First-principles data

[r²SCAN+rVV10] AlB₃N₄ (space group Pm, monoclinic), neutral N vacancy (site 1 of 4), 32-atom cell: total spin moment ms of the cell = 1 μB, maximum local spin moment = 0.139 μB